{"formula": "Ti-Mo compound TiMo3", "sg": "Fm-3m", "case": "point defect Ta(Ti), 1 of 8 replaced", "xc": "DFT (PBEsol)", "density of states within about 0.4 eV of the Fermi level [states/eV per atom]": 0.749}
{"formula": "MgNi5P2", "sg": "Immm", "xc": "BEEF-vdW", "density of states within about 0.2 eV of the Fermi level [states/eV per atom]": 0.593}
{"formula": "rubidium silver chloride (Rb2AgCl7)", "sg": "C2/m", "xc": "hybrid DFT (HSE06)", "computed band gap [eV]": 1.82}
{"formula": "tungsten aluminum oxide (WAlO4)", "sg": "C2/m", "case": "(110) surface plane, 14.5 Å thick layer", "xc": "hybrid DFT (HSE06)", "computed smallest direct gap [eV]": 2.004}
{"formula": "Sr-Mg compound Sr4Mg3", "case": "(110) surface slab, ca. 9 Å thick, outermost magnesium exchanged for calcium", "xc": "DFT (r2SCAN)", "density of states within about 0.2 eV of the Fermi level [states/eV per atom]": 1.157}
{"formula": "cobalt hafnium silicide (Co2HfSi2)", "sg": "I4/mmm", "case": "point defect Bi(Hf), 1 of 5 replaced", "xc": "DFT (LDA)", "remark": "doubtful: it includes the strain energy of another functional's geometry", "substitution energy [eV]": 4.42}
{"formula": "Y2H2BrI3", "sg": "P3m1", "case": "point defect V(H)^× (site 1 of 2), 32 atoms/cell", "xc": "B1WC", "computed widest gap near the Fermi level [eV]": 1.787, "computed gap between filled and empty levels [eV]": 1.177, "net spin moment of the cell [μB]": 1, "largest spin moment on one atom [μB]": 0.169}
{"formula": "Sr4HfCoO8", "sg": "Cmmm", "case": "neutral O interstitial, 28-atom cell", "xc": "r²SCAN0", "computed widest gap near the Fermi level [eV]": 3.295, "computed gap between filled and empty levels [eV]": 3.295, "net spin moment of the cell [μB]": 2, "largest spin moment on one atom [μB]": 1.158}
{"formula": "BaLaAuTe3", "sg": "P21/m", "case": "neutral Ba-on-La antisite, 24-atom cell", "xc": "hybrid DFT (HSE06)", "remark": "doubtful", "computed widest gap near the Fermi level [eV]": 0.901}
{"formula": "Re-Al compound ReAl12", "sg": "Im-3", "xc": "DFT (LDA)", "density of states within about 0.4 eV of the Fermi level [states/eV per atom]": 0.243}
{"formula": "titanium cobalt germanide (TiCoGe2)", "sg": "P4/nmm", "case": "(100) surface plane, 9.2 Å thick layer", "xc": "r²SCAN+rVV10", "surface energy [J/m2]": 2.07}
{"formula": "Mn2Ni3Ge", "sg": "R-3m", "case": "neutral Ge vacancy, 24-atom cell", "xc": "DFT (PBEsol)", "density of states within about 0.4 eV of the Fermi level [states/eV per atom]": 0.780, "spin polarisation near the Fermi level [%]": -20.23, "net spin moment of the cell [μB]": 33.64, "largest spin moment on one atom [μB]": 3.674}